DFT results

LaLuAl2O6 (space group I-42m), +2% uniaxial strain along [110], other dimensions held
functional: r2SCAN0+D4
computed band gap: 6.5 eV

orthorhombic ordered Sn0.25Ge0.75O2 (space group Immm), +1.6% uniaxial strain along [010], other dimensions held
functional: HSE06@PBE
computed band gap: 2.8 eV

TiNbGe2Si2 (space group C2), -0.8% biaxial strain in the (100) plane
functional: DFT-PBEsol
computed band gap: 0.0 eV

CSiO4 (space group I41md), -2.4% uniaxial strain along [110]
functional: HSE06@PBE
computed band gap: 7.2 eV

rhombohedral TiWC (space group R3m)
functional: DFT-PBEsol
computed band gap: 0.0 eV

alpha-Ga4GeO8, +6.75% shear strain between [010] and [001]
functional: PBEsol+D3
computed band gap: 2.2 eV

α-caesium lead triiodide
functional: HSE06@PBE
computed band gap: 1.7 eV

orthorhombic FeVRbO6 (space group Imma)
functional: HSEsol
computed band gap: 0.0 eV